Within r2SCAN on r2SCAN+rVV10 geometries, a vacuum-separated ZrO<sub>2</sub> (011) slab containing 8 cation planes and constructed from the non-centrosymmetric orthorhombic structure (space group Pca2_1) (polar axis c, with 2 × (OH⁻ added on the positive face and H⁺ added on the negative face) per 38 Å² cell) (remark: not checked against measurements) is found to have an energy of the crystal that it was cut from relative to the bulk monoclinic (P21/c) phase of 50.0 meV per cation.
a vacuum-separated Hf<sub>0.5</sub>Zr<sub>0.5</sub>O<sub>2</sub> (001) slab containing 6 cation planes and constructed from the non-centrosymmetric orthorhombic structure (space group Pca2_1) (polar axis c, Hf and Zr in alternate planes, 1×2 cell, with 1 × (OH⁻ added on the positive face and H⁺ added on the negative face) per 53 Å² cell) was studied in r2SCAN+rVV10 (remark: not checked against measurements), where its energy of the crystal that it was cut from relative to the bulk monoclinic (P21/c) phase equals 39.3 meV per cation.
a free-standing (101) film of 8 cation layers cut from polar orthorhombic (Pca21) HfO2 (polar axis c, with 1 × (O added as a peroxide) on each face per 36 Å² cell) was studied in r2SCAN+rVV10 (remark: not checked against measurements), where its energy of the crystal that it was cut from relative to the bulk monoclinic (P21/c) phase equals 44.8 meV per cation.